2H-tantalum disulfide (P63/mmc, hexagonal), freestanding sheet, 1 ML; DFT-LDA; DOS within ~0.2 eV of EF: 0.752 states/eV per atom
MgIn (P4/mmm), (110) surface, 9.3 Å film; PW91; DOS within ~0.2 eV of EF: 0.457 states/eV per atom
tungsten disilicide, (110) thin film, thickness ≈ 9 Å, Nb substituted for the outermost W; DFT (PBEsol); DOS within ~0.2 eV of EF: 0.588 states/eV per atom
NaCl-type scandium bismuthide, (110) face, 10.5 Å thin film; DFT (PBEsol); DOS within ~0.2 eV of EF: 0.397 states/eV per atom
Bi1 Ce2 O2 (I4/mmm, tetragonal); DFT (PBEsol) (remark: doubtful); DOS within ~0.2 eV of EF: 1.995 states/eV per atom
ordered NiSi0.5Ge0.5 (Pmc21, orthorhombic); DFT (r2SCAN); DOS within ~0.2 eV of EF: 0.242 states/eV per atom
Al1 As1 Ni2 (Pmc21, orthorhombic), (010) face, 11.4 Å thin film; optB88-vdW; DOS within ~0.2 eV of EF: 0.508 states/eV per atom
CdI2-type cobalt dioxide, freestanding sheet, 3L; vdW-DF-cx; DOS within ~0.2 eV of EF: 0.926 states/eV per atom; spin polarisation in the vicinity of the Fermi level: -38.75 %; maximum local spin moment: 0.540 μ_B
Cu1 Ni2 Sn1 (Ama2, orthorhombic), (100) face, 6.4 Å thin film; DFT (PBE); DOS within ~0.2 eV of EF: 0.716 states/eV per atom
titanium carbide, (001) thin film, slab thickness of about 11 Å; vdW-DF2; DOS within ~0.2 eV of EF: 0.162 states/eV per atom
C40 tantalum disilicide, (0001) face, 4.4 Å thin film; DFT (PBE); DOS within ~0.2 eV of EF: 0.580 states/eV per atom
C14 Laves phase Be2Cr, (10-10) face, 10.9 Å thin film; vdW-DF-cx (remark: doubtful); DOS within ~0.2 eV of EF: 0.466 states/eV per atom
Pd (Fm-3m), (001) surface, 3.9 Å film; WC; DOS within ~0.2 eV of EF: 2.069 states/eV per atom
Nb1 W1 (Cmmm, orthorhombic); DFT (PBEsol); DOS within ~0.2 eV of EF: 0.597 states/eV per atom; avg. Fermi velocity vF: 7.687 10⁵ m/s
Ag1 Cu1 In1 Sn1 (Pmn21, orthorhombic), (100) face, 4.1 Å thin film; DFT-LDA (remark: doubtful); DOS within ~0.2 eV of EF: 0.456 states/eV per atom
HfZrCrN3 (I4mm); DFT (PBE); DOS within ~0.2 eV of EF: 0.338 states/eV per atom; spin polarisation in the vicinity of the Fermi level: 5.00 %; modulus of rigidity (Hill average): 139.0 GPa; VRH-averaged elastic modulus E: 346.1 GPa; elastic stiffness constant C11: 411.2 GPa; elastic stiffness constant C12: 151.5 GPa
tungsten (Im-3m, cubic), (110) face, 13.4 Å thin film; PW91; DOS within ~0.2 eV of EF: 0.616 states/eV per atom
copper(II) selenide (P4/nmm, tetragonal); PBE+D3(BJ); DOS within ~0.2 eV of EF: 0.674 states/eV per atom; avg. Fermi velocity vF: 4.765 10⁵ m/s
Al1 Cu1 (R-3m, rhombohedral), (10-10) face, 4.0 Å thin film; revPBE; DOS within ~0.2 eV of EF: 0.453 states/eV per atom
ordered In0.5Ga0.5Sb (Cm, monoclinic); DFT-LDA; DOS within ~0.2 eV of EF: 0.406 states/eV per atom
dinickel boride (I4/mcm, tetragonal), (100) face, 9.8 Å thin film; WC; DOS within ~0.2 eV of EF: 0.711 states/eV per atom
Au4 V1 (I4/m, tetragonal), (110) face, 4.5 Å thin film; DFT (PBEsol); DOS within ~0.2 eV of EF: 0.885 states/eV per atom; spin polarisation in the vicinity of the Fermi level: 66.47 %; maximum local spin moment: 1.898 μ_B
B20-type rhodium germanide, (001) face, 7.3 Å thin film; DFT (PBE); DOS within ~0.2 eV of EF: 0.599 states/eV per atom
dibarium nitride (R-3m, rhombohedral), (11-20) face, 7.9 Å thin film; DFT (r2SCAN) (remark: doubtful); DOS within ~0.2 eV of EF: 0.341 states/eV per atom